{"formula": "monoclinic wolframite scandium orthoniobate", "case": "uniaxial [001] strain of +2%", "xc": "DFT (PBEsol)", "lowest optical phonon at the zone centre (negative if imaginary) [cm⁻¹]": 132.4, "mean electronic relative permittivity": 5.494, "long-wavelength refractive index (mean over directions)": 2.344}
{"formula": "cubic Ir2HfMg", "sg": "No. 225", "xc": "DFT (PBEsol)", "remark": "doubtful", "phonon-limited resistivity at 300 K [μΩ cm]": 8.3}